Computed values

tetragonal F1 O1 V1 (space group No. 92), (100) surface, slab thickness = 9.2 Å by r2SCAN meta-GGA → ionisation energy 5.36 eV
triclinic LiC$_{2}$HO$_{2}$ (space group No. 2), (010) surface, slab thickness = 4.7 Å by optB88-vdW → ionisation energy 6.39 eV
orthorhombic ordered Na$_{0.8}$Li$_{0.2}$I (space group No. 71), (100) surface, slab thickness = 4.4 Å by DFT (PBEsol) → ionisation energy 5.86 eV
orthorhombic Cd4 Hg1 S3 Se2 (space group No. 44), (100) surface, slab thickness = 8.4 Å by r2SCAN meta-GGA → ionisation energy 6.06 eV
Hg2ZnSeTe2 (space group Cm), (010) surface, 4.4 Å film by DFT (PBEsol) → ionisation energy 5.24 eV
monoclinic Ca2 O8 Sn1 Ti2 (space group No. 12), (110) surface, slab thickness = 10.5 Å by TASK → ionisation energy 6.29 eV
monoclinic Ga1 I5 Na4 (space group No. 12), (100) surface, slab thickness = 6.6 Å by SCAN → ionisation energy 5.25 eV
tetragonal Ir2 Ni1 O6 (space group No. 136), (001) surface, slab thickness = 13.9 Å by HISS (remark: doubtful) → ionisation energy 5.85 eV
Ge1 O6 Pd2, atomically thin sheet by DFT (PBEsol) → ionisation energy 7.84 eV
monoclinic Ba1 Sc1 Te3 (space group No. 12), (110) surface, slab thickness = 11.0 Å by HSE06 hybrid DFT → ionisation energy 4.44 eV
Sr2TiO3F2 (space group P4/nmm), (100) surface, 9.4 Å film by BEEF-vdW → ionisation energy 5.57 eV
Ga3AlN4 (space group R3m), (11-20) surface, 4.7 Å film by optB88-vdW → ionisation energy 5.54 eV